{"compound": "CaLa3Pt2(110) surface", "space_group": "Pmc21, No. 26", "system": "thickness t = 4.3 Å", "method": "DFT (PBEsol)", "avg. NN distance rNN [Å]": 2.804, "film thickness (nucleus to nucleus) [Å]": 3.485, "shortest interatomic distance d_min [Å]": 2.759}
{"compound": "SrPtNiGa2", "space_group": "P4/nmm, No. 129", "method": "HISS", "average DOS within approximately ±0.4 eV of the Fermi level [states/eV per atom]": 0.375}
{"compound": "B20 RuSi", "system": "Pd_Si, substituted fraction x = 1/16", "method": "MACE-MPA-0 (machine-learned potential)", "substitutional energy [eV]": 2.54}
{"compound": "In3Al3P5Sb", "space_group": "Cm, No. 8", "method": "r2SCAN meta-GGA", "a [Å]": 15.19, "length of lattice vector b [Å]": 4.089, "c [Å]": 9.782}
{"compound": "InAl2P2As", "space_group": "P63mc", "system": "(10-10) surface, 3.5 Å film", "method": "HSE06 hybrid DFT", "EA [eV]": 2.88}
{"compound": "WPt5", "space_group": "Cmmm", "system": "(010) surface, 11.7 Å film", "method": "HSE06 hybrid DFT", "calculated band gap Eg [eV]": 0.00}
{"compound": "Ti3Ta2Al2C3", "space_group": "R-3m", "method": "BEEF-vdW", "average DOS within approximately ±0.4 eV of the Fermi level [states/eV per atom]": 0.320}
{"compound": "Cs2WOCl5", "space_group": "I4mm, No. 107", "method": "r2SCAN meta-GGA", "remark": "doubtful: the average over energy may be far from the value at the Fermi level itself, and can even change the other way", "average DOS within approximately ±0.4 eV of the Fermi level [states/eV per atom]": 0.293}
{"compound": "CuAgGeS3", "space_group": "P1", "method": "DFT (PBEsol)", "cell volume per atom [A^3/atom]": 19.8}
{"compound": "Zr4CoIrPt2Cu4Al4", "space_group": "I-42m, No. 121", "method": "SevenNet-0 (machine-learned potential)", "cell volume per atom [A^3/atom]": 15.6}
{"compound": "SrNi2Ge", "space_group": "P63/mmc, No. 194", "system": "Ag_Ni, substituted fraction x = 1/16", "method": "DFT-LDA", "remark": "doubtful: it includes the strain energy of another functional's geometry", "substitutional energy [eV]": 0.75}
{"compound": "Mg3Ga(11-20) surface", "space_group": "P-6m2, No. 187", "system": "thickness t = 6.4 Å", "method": "DFT (PBEsol)", "γ_surf [J/m^2]": 0.75}
{"compound": "GdBiSO2", "space_group": "Cm, No. 8", "method": "r2SCAN meta-GGA", "highest spin moment of any atom [μB]": 6.750}
{"compound": "LaFeCN", "space_group": "P4/nmm", "system": "Co substituting for Fe, 1 in 8", "method": "r2SCAN+rVV10", "average DOS within approximately ±0.4 eV of the Fermi level [states/eV per atom]": 0.343}
{"compound": "W5Mo", "space_group": "P4/mmm", "system": "(110) surface, 6.7 Å film", "method": "DFT (PBEsol)", "γ_surf [J/m^2]": 3.60}
{"compound": "Ni7Al(100) surface", "space_group": "I4/mmm, No. 139", "system": "thickness t = 3.5 Å", "method": "HSE06 hybrid DFT", "remark": "doubtful: it includes the strain energy of another functional's geometry", "γ_surf [J/m^2]": 1.74}